Calculated properties

formula, symmetry, case, method, result
gold, Fm-3m, Sb_Au at the (111) intrinsic stacking fault, r²SCAN (VASP), Bader charge of Sb (on the site nearest the fault plane) 0.7 e; shortest Sb-Au distance (on the site nearest the fault plane) 2.959 Å; displacement of Sb off its site (on the site nearest the fault plane) 0.02 Å; Bader charge of Sb (far from the fault) 0.7 e; shortest Sb-Au distance (far from the fault) 2.952 Å; displacement of Sb off its site (far from the fault) 0.00 Å
gallium nitride, P63mc, "antimony on the nitrogen site at the (10-10) inversion domain boundary (IDB*), net charge 0 e", r2SCAN, Bader charge of Sb (on the site nearest the fault plane) -0.76 e; distance from Sb to its nearest atom (on the site nearest the fault plane) 2.353 Å; Bader charge of Sb (far from the fault) -0.70 e; distance from Sb to its nearest atom (far from the fault) 2.366 Å; relaxation volume (far from the fault) 24.5 Å³